First-principles data

With ωB97X-D3(BJ), we obtain for gaseous Hf(NH2)3I a magnitude of the dipole moment of 3.15 D.

Calculations on gaseous doublet RuH2F3 with ωB97X-D3(BJ) (remark: a species has a lower, rearranged form; a species is a high-lying doublet, not what would really form) yield a magnitude of the dipole moment of 0.96 D.

Calculations on gaseous NbCl2F3 with ωB97X-D3(BJ) yield a magnitude of the dipole moment of 0.57 D.

Calculations on gaseous Mo(SiH3)2I4 with ωB97X-D3(BJ) (remark: a species has a lower, rearranged form) yield a magnitude of the dipole moment of 0.57 D.

Calculations on gaseous MoO(NH2NH)(acac)2(OH) (acac: acetylacetonate) with ωB97X-D3(BJ) yield a magnitude of the dipole moment of 4.89 D.

With rev-vdW-DF2, we obtain for gaseous MgC18H40N2Si2, the monomer of Mg2(C9H20NSi)4 (C9H20NSi has SMILES C[Si](C)(C)[N-]C1CCCCC1) (from the crystal with space group P-1, 1 formula unit per primitive cell) a dipole moment magnitude of 0.46 D and a lowest harmonic wavenumber of 9 1/cm.

With ωB97M-V without VV10//ωB97X-D3(BJ), we obtain for gaseous Co(tBu-dad)2 (name: bis(1,4-di-tert-butyl-1,4-diazabutadiene)cobalt) (remark: spin-contaminated) a permanent electric dipole moment of 0.00 D.

With ωB97X-D3(BJ), we obtain for gaseous Si(OH)3(cyclo[C(CH2CH3)CHCHCHCH]) a magnitude of the dipole moment of 0.79 D.

With ωB97X-D3(BJ), we obtain for gaseous Mo(N(CH3)2)3(NH2) a magnitude of the dipole moment of 0.26 D.

Calculations on gaseous WO2(OH)2 with ωB97X-D3(BJ) yield a magnitude of the dipole moment of 3.01 D.

Calculations on gaseous Mo(SiHF2)Cp(CO)3 with ωB97X-D3(BJ) yield a magnitude of the dipole moment of 4.53 D.

Calculations on gaseous Sn(CH3O)3(CH3) with ωB97X-D3(BJ) yield a magnitude of the dipole moment of 0.14 D.

Calculations on gaseous Pt(CH3)2(PH2)Cp with ωB97X-D3(BJ) yield a magnitude of the dipole moment of 2.44 D.

With ωB97X-D3(BJ), we obtain for gaseous IrH(hfac)I(CO) (hfac: hexafluoroacetylacetonate) a magnitude of the dipole moment of 2.61 D.

With ωB97X-D3(BJ), we obtain for gaseous Rh(NH2)2Cl3 a magnitude of the dipole moment of 4.06 D.

With ωB97X-D3(BJ), we obtain for gaseous Ir(MeCp)Cl2 a magnitude of the dipole moment of 8.12 D.

With ωB97X-D3(BJ), we obtain for gaseous PtH3Cp a magnitude of the dipole moment of 2.07 D.

With rev-vdW-DF2, we obtain for gaseous TiC20H40O5, the monomer of Ti2(thd)2(OiPr)6 (from the crystal with space group P-1, 1 formula unit per primitive cell, hypothetical packing copied from the Hf analogue, an ordered model of a disordered crystal) a dipole moment magnitude of 3.26 D and a lowest harmonic wavenumber of 11 1/cm.

With ωB97X-D3(BJ), we obtain for gaseous SiCl3N(C(CH3)(NCH(CH3)2))(CH(CH3)2) a magnitude of the dipole moment of 7.33 D.

Calculations on gaseous RhH2(SiHCl2)(PF3)3 with ωB97X-D3(BJ) yield a magnitude of the dipole moment of 3.11 D.